SnO2 (P42/mnm) with Br on 1.04% of the O sites (5.7×10²⁰ cm⁻³) (periodic array of neutral dopants, at the undoped r2SCAN lattice, site symmetry mm2, no spin-orbit coupling) was studied in LAK on r²SCAN geometries (remark: not checked against measurements; another form is close in energy, and other methods may prefer it), where its dopant-induced VB edge shift (host-core reference) equals -0.007 eV, its spectral weight retained by the valence band edge equals 96 %, its proportion of the VBM wavefunction residing on Br equals 1.1 %, its E$_{C}$(doped) − E$_{C}$(undoped) with the host cores aligned equals -0.013 eV, its spectral weight retained by the conduction band edge equals 98 % and its proportion of the CBM wavefunction residing on Br equals 0.6 %.
the reaction MoCp2Cl2(g) + 2 SiH(CH3)3(g) → Mo(s) + 2 SiCl(CH3)3(g) + 2 CpH(g) was studied in r²SCAN+rVV10//rev-vdW-DF2 (remark: this method missed its lab check, putting depositions too far uphill), where its electronic energy change of the reaction, ΔE equals -0.78 eV, its free energy change of the reaction at 200 °C, 1 bar of each gas equals -1.63 eV, its free energy change of the reaction at 300 °C, 1 bar of each gas equals -1.81 eV and its free energy change of the reaction at 400 °C, 1 bar of each gas equals -1.98 eV.
Within HSE06 hybrid DFT, a substitutional Se impurity at the O site in monoclinic HfO$_{2}$ (charge +3, spin 1/2, on the O site with 3 Hf at a mean 2.08 Å, about C1 symmetry, nucleus: O with 1 Se at 1.93 Å and 3 Hf at 2.17 to 2.30 Å, 1.93 Å from the atom with the most spin) (remark: this charge is never the stable one) is found to have a site-projected net spin of p character (PAW sphere) of 0.121 electrons.
Within r2SCAN meta-GGA, an O atom (bonded to 2 Ga and 1 Zn; 2.93 Å from the defect) at an O vacancy holding two H (charge 0; as two H on metals; the missing O was bonded to 3 Ga; nearest metals Ga at 2.1 Å, Ga at 2.3 Å, Ga at 2.9 Å, Zn at 3.0 Å and Ga at 3.2 Å) in a-InGaZnO (In:Ga:Zn = 1:4:1) (remark: not checked against measurements; a learned potential made the glass; includes a lasting rearrangement of the glass; with the core hole its sign may differ) is found to have an initial-state chemical shift of the O 1s binding energy from its mean in the defect-free film of -0.15 eV and a ΔE$_{B}$(O 1s, initial state) with respect to the same site in the defect-free cell of -0.10 eV.
the reaction of H$_{3}$PO$_{4}$(aq) with the low-k SiOCH model cluster Si(OH)F$_{2}$-CH$_{3}$ that cleaves the Si–C bond (with 3 extra explicit water molecules and 1 M etchant, via an associative route) was studied in r²SCAN-D4/SMD//B3LYP-D4 (remark: this method missed its lab check), where its Gibbs free energy of the reactant complex relative to the separated reactants at 25 °C equals 11.7 kJ mol⁻¹, its G$_{rel}$ of the 1st TS (forming Si–O bond, 25 °C, zero at separated reactants) equals 42.1 kJ mol⁻¹, its ΔG of the adduct intermediate with respect to the separate reactants at 25 °C equals 34.6 kJ mol⁻¹, its Gibbs free energy of TS2 (Si–C bond cleavage with 2 H transfers) relative to the separated reactants at 25 °C equals 145.2 kJ mol⁻¹ and its Gibbs energy ΔG of the post-reactive complex relative to the reactants at infinite separation (25 °C) equals -57.7 kJ mol⁻¹.
Within PBE0-D3(BJ)/SMD//B3LYP-D4, the aqueous cleavage of the Si-O bond of Si(OH)3-OAl(OH)3⁻ (a cluster model of a silicate of Al) by water (helped by H3PO4) (with 3 extra explicit water molecules and 1 M etchant, via an associative route) (remark: this method missed its lab check; the change with temperature is unreliable; the metal has fewer neighbors than in many solids, so may react far more easily than its film; the metal may hold too few waters; forms with a further bridge, which can be much lower, were left out) is found to have a per-bond log10 TST rate (rate in s⁻¹) for 1 M etchant at T = 80 °C of 2.9 and a per-bond log10 TST rate (rate in s⁻¹) for 1 M etchant at T = 160 °C of 2.9.
the Σ3 (112)[1-10] symmetric tilt grain boundary in bcc W (pulled along its normal at 0 K with the lateral lattice held, 20-site bicrystal 2.7 Å across at its narrowest with boundaries 13 Å apart, 450 eV cutoff) was studied in r2SCAN meta-GGA (remark: not checked against measurements; usually a few % past an instability), where its maximum normal stress in a first-principles tensile test equals 49.4 GPa.
the oxidative addition (OA) of gaseous PH$_{3}$ to gaseous Ir(acac)(CO)$_{2}$ giving gaseous IrH(acac)(PH$_{2}$)(CO)$_{2}$ (acac: acetylacetonate) was studied in ωB97X-D3(BJ), where its q$_{Hirshfeld}$(Ir) in the first reactant equals 0.09 e, its P–H interatomic distance for the bond undergoing reaction in the second reactant equals 1.42 Å, its MBO(P–H) for the reacting bond in the second reactant equals 0.98 and its Hirshfeld charge of the phosphorus atom in the second reactant equals 0.02 e.
cyclo[CH$_{2}$CH$_{2}$CH$_{2}$CH$_{2}$CH$_{2}$CH$_{2}$CH$_{2}$CH]* → cyclo[CH$_{2}$CH$_{2}$CH$_{2}$CH$_{2}$CH$_{2}$CH$_{2}$CHCH]* + H* on the Al/Cu-terminated η2-CuAl(001) surface (axes b < c < a) was studied in rev-vdW-DF2 (remark: this method missed its lab check), where its E$_{TS}$ − E$_{IS}$, with the adsorbed reactant as initial state equals 1.04 eV.
Within ωB97X-D3(BJ), the vapor-phase oxidative addition (OA) step IrCl(CO)$_{3}$ + CH$_{4}$ → IrH(CH$_{3}$)Cl(CO)$_{3}$ is found to have an entropy of activation at 298 K with respect to the free reactants (singlet channel, 1 bar standard state) of -130.2 J/(mol K) and a ZPE(TS) − ΣZPE(isolated reactants) for the singlet path of -2.7 kJ mol⁻¹.
Within PW6B95-D3(BJ)//ωB97X-D3(BJ), the gas-phase ligand-exchange reaction RuOF$_{4}$ + SiCl$_{4}$ → RuOClF$_{3}$ + SiCl$_{3}$F (remark: not checked against measurements) is found to have an enthalpy barrier at 298 K with respect to the free reactants on the singlet potential energy surface of 53.1 kJ mol⁻¹.
the reaction Ru(C2H5)Cp(CO)2* → Ru(cyclo[CCHCHCHCH])(C2H5)(CO)2* + H* on Ru(10-15) precovered with 4.1 C2H5 per nm² (in-plane cell area 1.69 nm²) was studied in optB88-vdW//rev-vdW-DF2 (remark: the same calculation in rev-vdW-DF2 missed its lab check on clean surfaces' barriers; the barrier may be far too high, as the path may not begin at the reactant's lowest pose; any barrier to entering the layer is left out), where its apparent activation barrier, referenced to the gas-phase reactant equals -1.18 eV.
an MFM capacitor at V = 0 (film: Pca21 Hf$_{0.5}$Zr$_{0.5}$O$_{2}$ (001), both electrodes: TaN (111) with Ta termination) (8 cation planes thick, ordered alloy, rock-salt TaN strained to fit the film, abrupt single-domain model, polarization counted from cubic fluorite, polarized from bottom to top, with one O moved from the film's outermost layer into the electrode at the top interface, one per 79 Å², neutral cell, planes counted from the interface that the polarization points away from) was studied in r²SCAN+rVV10 (remark: not checked against measurements; an electrode reconstructed; the defect may be spread over several sites), where its Fermi-level-referenced band shift from the defect at cation plane 7 equals -0.26 eV and its Fermi-level-referenced band shift from the defect at cation plane 8 equals -0.21 eV.
A C atom (in C3H9Si; bonded to 3 H and Si; one of 3 alike) of reacted SiMe3(NMe2) (split into C3H9Si (on O) and C3H9N (with CH3 from the slab, with no bond to the surface)) on α-cristobalite SiO2(101) with 4.9 OCH3 per nm² (coverage 0.61 per nm²) was studied in HSE06 ΔSCF on r²SCAN+rVV10 geometries (remark: not checked against measurements; other products may be lower), where its C 1s CLS (reference: C bonded to 3 H and 1 Si in gaseous TMSDMA) equals -0.99 eV.
Within transition-state theory on RPBE with PBEsol's prefactor, a single Ag adatom on Rh(111) under 1.5% of biaxial tension (remark: not checked against measurements; only a scale, as the barrier is under 3 kT) is found to have a Γ$_{hop}$ per path in the easiest direction at 25 °C of 8e+10 s⁻¹, a Γ$_{hop}$ per path in the easiest direction at 100 °C of 1.4e+11 s⁻¹, a Γ$_{hop}$ per path in the easiest direction at 250 °C of 2.7e+11 s⁻¹ and a Γ$_{hop}$ per path in the easiest direction at 400 °C of 3.8e+11 s⁻¹.
An O atom (bonded to 2 In and 1 Ga; 3.93 Å from the defect) at an O vacancy with one H 2.7 Å away (charge -1; as H on metal; the missing O was bonded to 1 In, 1 Ga and 1 Zn; the metals nearest to the vacant site are Ga at 1.6 Å, Zn at 1.7 Å, In at 2.3 Å, Zn at 3.2 Å and Zn at 3.7 Å) in a-InGaZnO (In:Ga:Zn = 5:1:6) was studied in r2SCAN meta-GGA (remark: not checked against measurements; a learned potential made the glass; it may ionize in a larger cell; metals trap two of the electrons, and in HSE06 such forms are almost never as stable as charge +1; without the cell's charged background, about 0.2 eV higher per unit of positive charge; with the core hole its sign may differ), where its initial-state chemical shift of the O 1s binding energy from its mean in the defect-free film equals 0.06 eV and its ΔE$_{B}$(O 1s, initial state) with respect to the same site in the defect-free cell equals -0.19 eV.
Hf on Al's site next to Zn on Al's site in alpha-Al2O3 (R-3c) (charge +1, spin 1/2, about C1 symmetry, nucleus: O with 3 Al at 1.82 to 1.94 Å and 1 Zn at 1.92 Å, 3.09 Å from the atom with the most spin) was studied in r²SCAN on HSE06 geometries (remark: HSE06, which gave the structure, may spread the hole too far), where its ¹⁷O nuclear quadrupole coupling e²Qq/h equals 2.59 MHz and its integrated spin magnetization in the atom's Voronoi volume equals 0.064 electrons.
the gas-phase addition MoOCl4 + SiH3N(CH3)2 → Mo(N(CH3)2)(SiH3O)Cl4 was studied in ωB97X-D3(BJ), where its entropy of activation at 298 K with respect to the free reactants (singlet channel, 1 bar standard state) equals -204.0 J/(mol K) and its ZPE(TS) − ΣZPE(isolated reactants) for the singlet path equals 7.0 kJ mol⁻¹.
A Mo atom (in C5MoO5; bonded to 5 C, and to N and Si of the surface) of reacted Mo(CO)6 (split into C5MoO5 (on N and Si) and CO (on N and Si)) on bare (0001)-oriented β-Si$_{3}$N$_{4}$ surface (surface coverage 0.67 nm⁻²) was studied in r²SCAN ΔSCF on r²SCAN+rVV10 geometries (remark: its lab check passed, but had no case like this; the surface is metastable, as it has a lower form; its calibration, in a metal, may not carry over; other products may be lower; less sure for a transition metal in a compound), where its binding energy E$_{b}$ of the molybdenum 3d5/2 level with respect to the vacuum level of the surface without adsorbates (calibrated to one measured line) equals 233.98 eV.
Within LAK on r²SCAN geometries, an O atom (bonded to 3 Ga; 2.35 Å from the defect) at interstitial H (charge -1; as H on metal; nearest metals Ga at 1.6 Å, Ga at 2.3 Å, Ga at 2.6 Å, Ga at 3.0 Å and Ga at 3.2 Å) in non-crystalline Ga-Zn oxide of metal composition Ga:Zn = 5:1 (remark: such values missed their lab check; a learned potential made the glass; usually not the lowest form at this charge) is found to have a ¹⁷O quadrupole coupling C_Q (eQV_zz/h) of 5.23 MHz.
Fe_4 on single-layer WS$_{2}$ (lowest-energy 3D or upright configuration) was studied in r²SCAN+rVV10, where its closest Fe···Fe contact within the cluster equals 2.30 Å, its distance to the nearest surface S atom equals 2.14 Å, its net atomic charge summed over the cluster, Bader method equals 1.37 e, its Σm_Hirshfeld over the cluster atoms (spin only) equals 10.4 Bohr magnetons and its cluster–support adhesion energy, E$_{adh}$ (gas-phase cluster fixed in the adsorbed geometry as reference, positive for binding) equals 2.79 eV.
Within PBE0-D3(BJ)//ωB97X-D3(BJ), e + ScCl$_{3}$(pyridine) → ScCl$_{3}$⁻ + pyridine (dissociative attachment, gas phase) (py: pyridine) (remark: not checked against measurements) is found to have a thermochemical threshold at 0 K of -0.14 eV.
Within harmonic transition-state theory on r²SCAN+rVV10//rev-vdW-DF2, the reaction H2* → 2 H* on Si-terminated PtSi(011) (axes b < a < c) precovered with 12.7 Pt per nm² (in-plane cell area 1.58 nm²) (remark: the same calculation in rev-vdW-DF2 missed its lab check on clean surfaces' barriers; the surface itself rearranges; the layer rearranges into a lower form than its reference; it may split as it lands; the layer has a lower arrangement that the search missed; counts from the reactant's rearranged layer; the layer is metastable) is found to have a lg(k$_{fwd}$/s⁻¹) at 200 °C of 13.0, a lg(k$_{fwd}$/s⁻¹) at 300 °C of 13.1 and a lg(k$_{fwd}$/s⁻¹) at 400 °C of 13.1.
Within HISS, a •N≡Si2Ga dangling bond with an added F, near the interface of Si$_{3}$N$_{4}$ on polar-face Al$_{0.25}$Ga$_{0.75}$N (1.4 Å into the a-Si$_{3}$N$_{4}$ layer from interface 1 with the (0001) metal face of Al$_{0.25}$Ga$_{0.75}$N) (remark: one site in one model; shallow levels aren't counted; a lower structure may be missing; the passivant doesn't stay bonded at the defect; the defect moves or rebonds away from this site; a nearby site is lower; a lower state of another sort isn't counted; the carrier is trapped on other atoms nearby) is found to have a preferred charge state in the p-type limit (Fermi level at the Al$_{0.25}$Ga$_{0.75}$N VBM) of 1 e and a stable defect charge state at E$_{F}$ = E$_{C}$ of Al$_{0.25}$Ga$_{0.75}$N of -2 e.
Within PBE0-D3(BJ) on r²SCAN+rVV10 geometries, the reaction Si-O + H2 → Si-H + H-O of one molecule with one Si-O bond in amorphous SiO_x network with stoichiometry x = 1.75 (represented by Si$_{40}$O$_{70}$) (one bond chosen as representative, 1.61 Å long, coordination 4 O at the attacked Si and 2 Si at the leaving O, angle at that O 123°) (remark: the glass is a bond-switching model) is found to have a calculated E$_{g}$ (Γ point, unreacted cell without the molecule) of 6.37 eV, a calculated cell bandgap at the Γ point with the molecule adjacent, prior to reaction of 6.37 eV and a calculated Γ-point band gap of the product supercell of 6.43 eV.
Within rev-vdW-DF2, the band of the up-and-down vibration of H bonded to three Ir (one mode per cell) at the reacting site before the step OMe* + H* → MeOH (earlier: MeOH dissociates at a bond to H) on bare Ir(111) surface (in-plane cell area of 1.0 nm²) (remark: not checked against measurements) is found to have an infrared intensity per cell for polarization perpendicular to the surface of 0.2 km/mol.
The reaction NH3(g) → NH2* + H* (dissociative adsorption) at two bonded surface atoms (bare C and bare C) on otherwise H-covered diamond(110) (1.07 nm² cell) was studied in transition-state theory on HSE06-D3(BJ)//r²SCAN+rVV10 (remark: r2SCAN+rVV10 missed its lab check on barriers), where its log rate (base 10, s⁻¹ per free site) with the gas at 1 Torr as the initial state, at 700 °C equals -3.5, its log rate (base 10, s⁻¹ per free site) with the gas at 1 Torr as the initial state, at 900 °C equals -2.5 and its log rate (base 10, s⁻¹ per free site) with the gas at 1 Torr as the initial state, at 1100 °C equals -1.8.
The F–Si complex (F$_{\mathrm{i}}$–Si$_{\mathrm{Ge}}$) in diamond-cubic Ge (Fd-3m, cubic) (at the measured lattice, charge +1, C1 symmetry, local vibrational mode: the highest of 4, shared by the defect's Si and F) was studied in HSE06 hybrid DFT, where its vibrational wavenumber in the harmonic approximation using a cell with 64 sites and a single k point equals 652 cm-1.
Al(CH3)Cl adsorbed on Al-terminated Ni2Al3(10-11) was studied in optB88-vdW//rev-vdW-DF2 (remark: the same calculation in rev-vdW-DF2 missed its lab check), where its reaction energy to form it from solid aluminum and gaseous CH$_{4}$, HCl and H$_{2}$ equals -1.86 eV.
Within r²SCAN+rVV10, a shorted capacitor of polar (Pca21) ZrO2 (001) between Mo(110) electrodes (8 cation planes thick, bcc Mo strained to fit the film, abrupt single-domain model, polarization counted from cubic fluorite, with 1/2 H added for each outermost cation at its top interface, polarized away from the top interface) (remark: not checked against measurements; includes any change in the interface's reconstruction) is found to have a H uptake energy of the interface relative to the stoichiometric interface and H$_{2}$ at 0 K, uncorrected of -0.44 eV per H added.
Within rev-vdW-DF2, Al(CH3) adsorbed on Al/Rh-terminated RhAl(110) precovered with 5.9 P per nm² (1.01 nm² cell) (remark: this method missed its lab check on clean surfaces; the surface itself rearranges) is found to have a ΔE$_{f}$ (vs. Al(s), CH$_{4}$(g), H$_{2}$(g)) of -0.97 eV and a change in adsorption energy relative to the clean surface (positive = weaker binding) of -0.01 eV.
Within CCSD(T)//ωB97X-D3(BJ), the vapor-phase oxidative addition (OA) step RhCl(CO) + HF → RhHClF(CO) (remark: the same calculation in ωB97M-V missed its lab check on activation energies; its basis overbinds saddles with such heavy atoms, so the barrier is probably too low) is found to have a Δ‡H at 298 K (triplet PES, referenced to separated reactants) of 147.0 kJ mol⁻¹.